First-principles data

With r²SCAN, we obtain for the (121) surface of Ag2MgSiTe4 (I-4) (remark: may be polar) a surface energy of 0.36 J/m².
Calculations on Hf$_{6}$Co$_{16}$Si$_{7}$ (Fm-3m, #225) with r²SCAN yield a K$_{0}$ of 207 GPa.
With r²SCAN, we obtain for TaMnIr$_{2}$ (I4/mmm, #139) a heat of formation of -0.64 eV/atom.
Calculations on KCu2VSe4 (Ama2) with r²SCAN yield a r2SCAN high-frequency relative permittivity of 6.46.
Calculations on Sr$_{2}$Cu$_{3}$O$_{5}$ (Cmmm, #65) with r2SCAN+U yield a calculated smallest valence-to-conduction band separation at the same k-point of 1.59 eV.
With a search for surface states (r2SCAN), we obtain for ZnBeO2 (Pna21) (remark: may differ on a face or cut of like energy) a calculated combined extension of occupied and unoccupied surface states into the gap of 0.24 eV, a calculated energy by which filled surface states extend into the bandgap of 0.24 eV and a calculated extension of empty surface states into the gap from the conduction band edge of 0.00 eV.
Calculations on TlTb$_{5}$Te$_{4}$ (I4/m, #87) with r²SCAN yield a heat of formation of -1.40 eV/atom.
Calculations on CaGe(BO$_{3}$)$_{2}$ (R-3, #148) with r²SCAN yield a mean atomic volume of 10.0 Å3/atom.
With r²SCAN, we obtain for the Sc$_{5}$O$_{7}$ (20-3) surface (C2/m, #12) a surface energy of 1.27 J/m².
Calculations on strontium nickel molybdate (Sr$_{2}$NiMoO$_{6}$) (I4/m, #87) with r2SCAN+U+rVV10 yield a closest approach in energy of the next band to the lowest conduction band in the vicinity of the CBM of 0.04 eV, an electron effective mass in the lightest direction of 2.57 m0, an electron effective mass in the heaviest direction of 3.30 m0, an energy of the lowest opposite-spin conduction state above the conduction band minimum of 0.00 eV, an energy separation to the next conduction band at the CBM of 0.16 eV and a minimum VB1–VB2 splitting over states near the VBM of 0.16 eV.
Calculations on the BaSrAuSi$_{3}$ (111) surface (Fmmm, #69) with r²SCAN yield a work function Φ of 2.95 eV.
Calculations on CuGePSe (R3m, #160) with r2SCAN+rVV10 yield a heat of formation of -0.19 eV/atom.
With DD-r2SCANH with spin-orbit coupling, we obtain for Mg$_{2}$CdZnSe$_{4}$ (Pmn2$_{1}$, #31) a calculated bandgap energy of 3.27 eV.
With r2SCAN+rVV10, we obtain for a neutral tellurium monovacancy in Ag$_{2}$ZnSiTe$_{4}$ (I-42m, #121) (Te-rich) an energy of formation of 1.74 eV.
Calculations on CaHf(BO$_{3}$)$_{2}$ (R-3, #148) with PBE0 yield a mean atomic volume of 11.3 Å3/atom.
With the study of doping limits (r2SCAN, against HSE06's band edges), we obtain for Ga2GeO5 (Pnnm) an n-type doping limit (E$_{CBM}$ − E$_{F}$) of 0.35 eV and a p-type Fermi-level pinning energy above the valence-band maximum of 2.23 eV.
Calculations on cobalt at an interstitial site in β-cadmium diphosphide (P4$_{3}$2$_{1}$2, #96) with r²SCAN (remark: with the framework broken) yield an E$_{b}$ of one added Co atom of -1.42 eV.
With r²SCAN, we obtain for Zr6FeSn2 (P-62m) an elongation of the equilibrium morphology of 1.05, a flatness of the minimum-surface-energy crystal shape of 1, a relative area of the most exposed facet family in the Wulff construction of 36 %, a weighted surface energy of the Wulff shape of 1.618 J/m², an energy of formation of a 5 nm nanocrystal of -0.112 eV/atom and a Wulff shape sphericity Ψ of 0.97.
With r2SCAN+rVV10, we obtain for BiZrO$_{4}$ (P-1, #2) a ρ$_{calc}$ of 7.73 g cm⁻³, an energy relative to competing phases of 45 meV/atom and a cohesion energy of 5.73 eV/atom.
With r²SCAN, we obtain for nitrogen at an interstitial site in Cu$_{7}$Ge (Fm-3m, #225) an E$_{b}$ of one added N atom of -2.14 eV, a ΔV$_{rel}$(N_i) of 9.9 Å³ and a net cell magnetic moment change ΔM for one added N atom of 0.00 μ_B.
With r²SCAN, we obtain for YTa3N6 (P21/m) a mean atomic volume of 10.7 Å3/atom.
Calculations on Sn7TeI12 (R-3) with HSE yield a calculated smallest valence-to-conduction band separation at the same k-point of 1.74 eV and a calculated band gap including spin-orbit coupling of 1.58 eV.
Calculations on the LaMn$_{2}$Ge$_{2}$ (103) surface (I4/mmm, #139) with RPBE yield a RPBE-calculated hydrogen adsorption energy ΔE_H* of 0.03 eV, a RPBE-calculated nitrogen adsorption energy ΔE_N* of 0.17 eV and a ΔE_H* − ΔE_N* (RPBE) of -0.144 eV.
Calculations on the (001) surface of Sr5W3O14 (Cc) with r²SCAN yield a surface energy of 0.93 J/m².
With r²SCAN, we obtain for MgSn$_{2}$O$_{3}$ (Pnma, #62) a heat of formation of -1.83 eV/atom.
With G0W0 with spin-orbit coupling, we obtain for Au$_{2}$SbS$_{2}$ (C2/m, #12) a calculated bandgap energy of 1.25 eV.
Calculations on the (001) surface of Nb6RuZn (P4/mmm) with r²SCAN yield a surface energy of 2.12 J/m².
With RPBE, we obtain for the Sc$_{12}$ZrAl$_{3}$ (001) surface (P4/mmm, #123) an adsorption energy of intact N$_{2}$ (RPBE) of -3.24 eV.
Calculations on HfTe$_{4}$ (P4/mcc, #124) with HSE yield a mean atomic volume of 31.8 Å3/atom.
Calculations on the hR24-tungsten triboride (10-11) surface (R-3m, #166) with r²SCAN yield a work function Φ of 6.00 eV.
With r2SCAN+rVV10, we obtain for Ca$_{2}$TmGaSe$_{5}$ (Cmc2$_{1}$, #36) a mean atomic volume of 24.5 Å3/atom.
Calculations on MoNi$_{9}$Zn$_{2}$ (P4/mmm, #123) with r²SCAN (remark: the magnetic order is undecided) yield a largest atomic magnetic moment of 0.51 μ_B, a magnetization of 0.00 T, an unsigned degree of spin polarisation at E$_{F}$ of 0.00 % and an energy by which FM order is favored over the best competing order of -1 meV per magnetic atom.